When the (110) surface plane of cubic SZn (film 3.8 angstroms in thickness) is calculated with r2SCAN+rVV10 (remark: doubtful: it includes the strain energy of another functional's geometry), the surface energy is 0.56 J/m2.
When the (001) surface plane of NTi (film 10.4 angstroms in thickness) is calculated with DFT-PBE, the work function is 2.92 eV. Experiment gives NTi (Fm-3m) a work function of 4.7 eV.
When Br2CsO2Rb5 in I4/mmm is calculated with DFT-PBE, the volume is 35.7 Å³/atom.
When Al4As3P in P-43m is calculated with MACE-MPA-0 (machine-learned potential), the bulk modulus is 89 GPa.
When CoCu2O3 in Pmmn is calculated with DFT-PBE (remark: not the ground state), the net moment is 0.40 μB/atom.
When an Ag dopant on a Cd site in Be3CdO4 in Pm (1 out of 4) is calculated with DFT-PBEsol, the calculated widest gap near the Fermi level is 1.431 eV and the calculated gap between filled and empty levels is 0.036 eV.
When Mg2Si in Fm-3m is calculated with hybrid DFT (HSE06), the calculated widest gap near the Fermi level is 0.619 eV and the calculated gap between filled and empty levels is 0.619 eV. When Mg2Si (Fm-3m) is measured, the band gap is 0.77 eV (antifluorite, 0 K).
When the (001) surface plane of GeO4Si in P21/c (film 9.4 angstroms in thickness) is calculated with DFT (r2SCAN), the electron affinity is 3.93 eV.
We ran PBE+D3(BJ) on a neutral vanadium vacancy in Se2V in P-3m1 (24-site supercell) and found that its mean outward shift of the defect site's first shell of neighbours is -0.078 Å and its largest shift of a host atom is 0.087 Å.
We ran PET-MAD-S 1.6 (machine-learned potential) on Ag2BrCl in R-3m and found that its energy of formation is -0.59 eV/atom.
We ran DFT-PBEsol on the (010) surface plane of Ga2Li2SSe3 in Cm (film 5.9 angstroms in thickness) and found that its ionization energy is 5.80 eV.
We ran MS2 on AuGaSTe in R3m and found that its density of states within about 0.2 eV of the Fermi level is 0.113 states/eV per atom.
When a neutral Hf vacancy in Hf2CSn MAX phase in P63/mmc (32-atom cell) is calculated with DFT (r2SCAN), the density of states within about 0.4 eV of the Fermi level is 0.292 states/eV per atom.
We ran DFT-PBEsol on COSSi2 in Cc and found that its lattice constant a is 9.310 Å, its lattice constant b is 6.171 Å and its lattice constant c is 5.449 Å.
When a neutral O vacancy (next to 3 Al and 1 Zn) in Al4MgO8Zn in F-43m (28-atom supercell, referenced to the pure elements) is calculated with DFT-PBE (remark: doubtful: it includes the strain energy of another functional's geometry), the defect formation energy is 5.52 eV.
When the (010) surface plane of polar orthorhombic HfO2 in Pca21 (film 5.0 angstroms in thickness) is calculated with DFT (r2SCAN), the mean distance to the nearest neighbour is 1.988 Å, the distance between the film's outermost nuclei is 4.151 Å and the shortest distance between two atoms is 1.945 Å.